compound & space group & case & method & remark & result \\
\hline
low-density amorphous structure of InGaZnO4 at 4.75 grams per cubic centimetre & - & Ga atom (bonded to 4 O; 3.63 Å from the defect) at an O vacancy holding one H (charge +1; as H on metal; the missing O was bonded to 1 In, 1 Ga and 2 Zn; nearest metals Zn at 1.7 Å, Zn at 1.9 Å, Ga at 2.2 Å, In at 2.5 Å and Zn at 3.1 Å) & r2SCAN meta-GGA & such values missed their lab check; a learned potential made the glass & ⁷¹Ga quadrupolar coupling constant C_Q 15.1 MHz; η (EFG) 0.83 \\
gaseous MgO & - & name: magnesium monoxide & ωB97M-V//ωB97X-D3(BJ) & spin-contaminated & energy change of the cation on relaxation from the neutral geometry -0.03 eV \\
adsorbate-free Rh (111) facet & - & surface Rh atom (bonded to 9 Rh, and to F of the adsorbate; level with the adsorbate-free surface's top heavy atom; one of 8 alike) beside reacted ClF3 (split into Cl (on Rh) and 3 × F (on Rh)), surface coverage 1.01 nm⁻² & r2SCAN on r2SCAN+rVV10 geometries & other products may be lower & ground-state q_Bader(Rh) 0.15 e; QTAIM charge of Rh in the presence of the core hole, including the hole's charge 0.01 e; spread of the Rh 3d5/2 initial-state shifts across like atoms (highest minus lowest) 0.30 eV \\
Ga-Zn-O in the amorphous phase (Ga:Zn at. ratio 2:1) & - & O atom (bonded to 2 Ga and 1 Zn; 2.89 Å from the defect) at an O vacancy (charge 0; the missing O was bonded to 2 Ga and 1 Zn; nearest metals Ga at 1.5 Å, Ga at 1.7 Å, Zn at 2.2 Å, Ga at 3.2 Å and Ga at 3.3 Å) & HSE06 on r2SCAN geometries & such values missed their lab check; a learned potential made the glass & C_Q(¹⁷O) 5.55 MHz \\
hydrogenated amorphous SiCN with 39 atomic percent hydrogen (simulated as Si36N22C28H54) & - & one Kr atom, min.-energy site, 1 cell, d(center–nearest atom) = 2.71 Å in pristine glass, min. contact d(Kr···H) = 2.75 Å & PBE0-D3(BJ) on r2SCAN+rVV10 geometries & not checked against measurements; the glass is a bond-switching model & solution energy (relative to the free gas, negative if bound) -0.26 eV \\
amorphous indium gallium zinc oxide with an atomic ratio of In:Ga:Zn = 2:3:1 & - & O atom (bonded to 3 Ga; 3.57 Å from the defect) at an O vacancy (charge +2; the missing O was bonded to 1 In, 2 Ga and 1 Zn; nearest metals Ga at 1.9 Å, Ga at 2.2 Å, Zn at 2.3 Å, In at 2.7 Å and Ga at 3.0 Å) & r2SCAN meta-GGA & not checked against measurements; a learned potential made the glass; without the cell's charged background, about 0.2 eV higher per unit of positive charge; with the core hole its sign may differ & O 1s XPS binding energy shift (initial-state approximation) referenced to the mean of all O sites in the defect-free film 1.24 eV; initial-state O 1s core-level shift (CLS) from the same atom's binding energy in the pristine structure 1.02 eV \\
ZrO2(-111) (monoclinic, clean surface) & - & ordered monolayer of the phosphonic acid C12H27O3P (R-PO(OH)2 → RPO3H* + H*, R = dodecyl, H* on a surface anion) & optB88-vdW on rev-vdW-DF2 geometries & not checked against measurements; a small difference, which magnifies errors; at one density or more, a proton has passed between the heads, so the equation gives their average form; at one density or more, protons moved, so the layer isn't quite the equation's product & differential reaction energy per molecule from 2.25 to 4.51 molecules/nm² (negative = favorable) -3.2 eV \\
ZB indium monophosphide & - & Sb substituting for P (SbP), neutral charge state, defect density 1×10²⁰ cm⁻³ & HSE06 (partly with r2SCAN force constants) + T-matrix and Boltzmann transport & the same calculation in r2SCAN missed its lab check & average phonon-defect scattering rate at 0.5 THz due to the mass difference only 0.030 ns⁻¹; average phonon-defect scattering rate at 1 THz due to the mass difference only 0.73 ns⁻¹; average phonon-defect scattering rate at 1.5 THz due to the mass difference only 10 ns⁻¹; average phonon-defect scattering rate at 2 THz due to the mass difference only 20 ns⁻¹; average phonon-defect scattering rate at 3 THz due to the mass difference only 7.8 ns⁻¹ \\
monoclinic hafnium(IV) oxide & - & B at an interstitial site (B_i), μ_tot(q = +2) = 1 μB, μ_tot(q = +1) = 0 μB, q = +2 in a metastable atomic configuration & HISS & one charge is never the lowest (negative U); such barriers missed their lab check, and real ones can be far lower & classical thermal barrier for electron capture from the 1D configuration-coordinate model, starting charge state +2 0.40 eV; Marcus barrier for electron capture in charge state +2 0.33 eV \\
H2 on the Al-terminated (110) surface of Al3Ta & - & - & r2SCAN+rVV10//rev-vdW-DF2 & the same calculation in rev-vdW-DF2 missed its lab check & chemisorption or physisorption energy (negative if bound) -0.05 eV \\
amorphous indium gallium zinc oxide with an atomic ratio of In:Ga:Zn = 5:1:3 & - & O atom (bonded to 2 In, 1 Ga and 1 Zn; 3.69 Å from the defect) at interstitial H (charge +1; as a hydroxyl; nearest metals Zn at 2.4 Å, In at 2.7 Å, Ga at 2.8 Å, In at 2.8 Å and Zn at 3.0 Å) & HSE06 on r2SCAN geometries & such values missed their lab check; a learned potential made the glass & C_Q(¹⁷O) -1.24 MHz \\
gadolinium-doped ZrO2, monoclinic P21/c polymorph, 12.5% cation-site substitution, 3.12% of O sites vacant as compensation & - & +2% biaxial strain relative to the polar phase's (111) plane, lowest-energy orientation for this phase, one Zr28Gd4O62 SQS cell & r2SCAN+rVV10 & - & Bader charge of Gd (average) 2.20 e; Bader charge of Zr (average) 2.67 e; Bader charge of O (average) -1.35 e \\
interstitial H in amorphous In-Ga-Zn oxide (In:Ga:Zn = 2:1:2) & - & mean over sites & r2SCAN meta-GGA & a learned potential made the glass; not checked against measurements; some of its traps are shallow in r2SCAN, and may ionise in a larger cell & energy of a hydroxyl with two nearby trapped electrons relative to the hydride in charge state -1 -0.45 eV \\
a Si dangling bond (backed by two C and one N) near the interface of nitrided SiO2 on 4H-SiC(11-20) & - & 0.6 Å into the 4H-SiC from interface 2, total charge 0, reaction: Si-H + HF → Si-F + H2 & RPBE + transition-state theory with a kT/h prefactor & one path at one site in one model; not checked against measurements & log₁₀ of the forward reaction rate (s⁻¹) including zero-point energy at 125 °C 0.2; log₁₀ of the forward reaction rate (s⁻¹) including zero-point energy at 400 °C 5.6; log10(k_rev/s⁻¹) with zero-point energy correction at 125 °C -10.1; log10(k_rev/s⁻¹) with zero-point energy correction at 400 °C -0.5 \\
amorphous In-Ga-Zn oxide (In:Ga:Zn = 2:1:1) & - & O atom (bonded to 3 In and 1 Zn; 3.80 Å from the defect) at interstitial H (charge -1; as a hydroxyl; nearest metals Ga at 2.4 Å, In at 2.5 Å, In at 2.6 Å, Zn at 2.7 Å and In at 3.0 Å) & LAK on r2SCAN geometries & such values missed their lab check; a learned potential made the glass; it may ionize in a larger cell; metals trap two of the electrons, and in HSE06 such forms are almost never as stable as charge +1 & C_Q(¹⁷O) -2.76 MHz \\
amorphous In-Ga-Zn oxide (In:Ga:Zn = 1:1:4) & - & Ga atom (bonded to 4 O at 1.83 to 1.87 Å), defect-free, quenched sample 2 & r2SCAN meta-GGA & such values missed their lab check; a learned potential made the glass & ⁷¹Ga quadrupolar coupling constant C_Q 14.7 MHz; η (EFG) 0.28 \\
clean CoSi2(111) whose top three atomic planes are Si, Co and Si, in that order & - & reaction BuSH → SBu* + H* (by S-H scission; BuSH = butanethiol), 1.10 nm² periodic slab model & r2SCAN+rVV10 & - & S–H separation at the saddle point for the bond that breaks 1.59 angstrom; minimum possible magnitude of the transition state's imaginary frequency 818 cm-1; zero-point energy difference between the transition state and the separated reactants -0.10 eV \\
dissociation step AlH(N(CH3)3)(ad) → AlH(ad) + N(CH3)3(ad) on the Mo(110) slab & - & - & r2SCAN+rVV10//rev-vdW-DF2 & the same calculation in rev-vdW-DF2 missed its lab check & intrinsic activation energy of the surface step, from the adsorbed reactant 1.43 eV \\
α-cristobalite SiO2(101) slab with single (Q3) silanols at a coverage of 4.9 nm⁻² & - & N atom (in C8H26N4Zr; bonded to 2 C and Zr; one of 2 alike) of reacted Zr(NMe2)4 (turned into C8H26N4Zr (with H2 from the slab, on O)), surface coverage 0.61 nm⁻² & PBEsol ΔSCF on r2SCAN+rVV10 geometries & its lab check passed, but had no case like this; other products may be lower & binding energy Eb of the nitrogen 1s level with respect to the vacuum level of the surface without adsorbates (calibrated to one measured line) 403.56 eV \\
gaseous Si(NSi2H6)(OMe)3 & - & NSi2H6: disilylamido & PBE0-D3(BJ) & - & electric dipole moment 1.73 D; energy of the highest occupied molecular orbital -7.58 eV; computed H-L gap 7.35 eV; ZPVE 490.2 kJ/mol; absolute entropy at 298 K (standard state) 547 J/(mol K); harmonic IR peak position of the most intense band 940 cm-1 \\
SiMe3(NEt2) adsorbed on hydroxylated α-Al2O3(0001), with 15.3 bridging OH per nm² & - & molecularly adsorbed at 0.73 per nm² & r2SCAN+rVV10 & - & smallest H-acceptor separation among surface-donated O-H···N hydrogen bonds 2.12 angstrom; maximum change in Si–N bond length upon adsorption 0.032 angstrom; maximum change in C–N bond length upon adsorption 0.018 angstrom \\
SiHBr2* dissociation to SiHBr* + Br* over Si-terminated TiSi(210) (lattice constants b < c < a) & - & - & optB88-vdW//rev-vdW-DF2 & the same calculation in rev-vdW-DF2 missed its lab check & intrinsic activation energy of the surface step, from the adsorbed reactant 0.08 eV \\
trigonal Al3Pd2 & No. 164 & 0.2 at.% Al-rich & r2SCAN + dilute-defect thermodynamics & this method missed its lab check on diffusion in compounds; a lower path may exist & effective activation energy for diffusion in the basal plane via the Al antisite-vacancy pair at 300 °C (formation + migration) 2.50 eV; effective activation energy for diffusion in the basal plane via the Pd antisite-vacancy pair at 300 °C (formation + migration) 6.22 eV; Q2V,eff (⟂ c, 300 °C), E_f,2V + Em,2V 3.98 eV \\
ligand-exchange pathway from Sn(CH3)4 + AlH3 to SnH(CH3)3 + AlH2(CH3) in the gas phase & - & - & transition-state theory with Eckart tunneling on CCSD(T)//ωB97X-D3(BJ) & not checked against measurements; its basis overbinds saddles with such heavy atoms, so the barrier is probably too low & base-10 logarithm of the limiting high-pressure rate constant k∞ in cm³ molecule⁻¹ s⁻¹ at 100 °C -17.5; base-10 logarithm of the limiting high-pressure rate constant k∞ in cm³ molecule⁻¹ s⁻¹ at 200 °C -16.6; base-10 logarithm of the limiting high-pressure rate constant k∞ in cm³ molecule⁻¹ s⁻¹ at 300 °C -16.0; base-10 logarithm of the limiting high-pressure rate constant k∞ in cm³ molecule⁻¹ s⁻¹ at 400 °C -15.5 \\
one V atom on substrate-free graphene with a V6 hole (one C6 ring removed) and one H attached to each of its 6 rim atoms & - & - & r2SCAN+rVV10 & not checked against measurements & permeation barrier across the sheet, referenced to the landing site 1.21 eV \\
the reaction cyclo[C(CHCH3)CHCHCHCH]* → cyclo[C(CHCH2)CHCHCHCH]* + H* on Si-terminated IrSi(011) (axes b < a < c) & - & - & r2SCAN+rVV10//rev-vdW-DF2 & the same calculation in rev-vdW-DF2 missed its lab check & intrinsic activation energy of the surface step, from the adsorbed reactant 1.24 eV; apparent activation energy relative to the gas-phase reactant -1.42 eV \\
the first intermediate in the aqueous cleavage of the Si-Si bond of SiH(OH)-SiH2 in the ring SiH(OH)(SiH2)4 (a cluster model of amorphous silicon) by HF & - & 3 further explicit waters, etchant at 1 mol/L, associative path; at this point: adduct & B3LYP-D4/C-PCM & - & Si–Si distance to the leaving group 2.352 angstrom; new Si–F bond length 1.800 angstrom; angle between the newly formed bond and the leaving-group bond 94 ° \\
gas-phase dissociative ionization e⁻ + TaCl5(PMe3) → TaCl4(PMe3) + Cl⁺ + 2 e⁻ & - & - & ωB97M-V//ωB97X-D3(BJ) & not checked against measurements & thermochemical threshold at 0 K 16.58 eV \\
V_O + 2 H near the a-Al2O3/a-InGaZn4O7 interface & - & depth in a-InGaZn4O7 = 2.2 Å, relative to interface 1 & HSE06 hybrid DFT & one site in one model; the glass itself may hold the carrier; this method missed its lab check & +2/0 trap level above the valence band edge of amorphous InGaZn4O7 2.46 eV \\
C54 TiSi2(001) with 8.3 H atoms per nm², deposited at random and annealed & - & mean of 2 samples, 157 Å² surface cell, with a the shortest axis and c the longest & PBEsol + Boltzmann transport & the same calculation in r2SCAN missed its lab check on pure metals; the bare face reconstructs in this cell & 1 − p, with p the Fuchs specularity parameter (0 for specular reflection) 0.760; thickness-normalized surface resistivity contribution, Δρ·t per surface, thick film, current-direction average 12.54 μΩ cm nm; one surface's contribution to (ρ − ρ0)d in a thick film with current along [100] 13.97 μΩ cm nm; one surface's contribution to (ρ − ρ0)d in a thick film with current along [010] 11.10 μΩ cm nm \\
beta-gallium sesquioxide & - & Re substituting for Ga (ReGa), most stable configuration of each charge state & DD-r2SCAN & not checked against measurements & trace of the relaxation volume tensor for q = +2, EF at the VBM 4.5 Å3; trace of the relaxation volume tensor for q = +2, EF at the CBM 18.8 Å3 \\
F-43m SiGe host with phosphorus incorporated at 1.56% of the germanium lattice positions (3.7×10²⁰ cm⁻³) & - & neutral dopants arranged periodically in an ordered alloy, fixed undoped r2SCAN cell, without spin-orbit interaction & HSE06 on r2SCAN geometries & not checked against measurements & root-mean-square matrix element for electron scattering by dopants, multiplied by the cell volume, at wavevector transfer 0.57 Å⁻¹ and 0.04 eV from the band edge 16 eV Å³ \\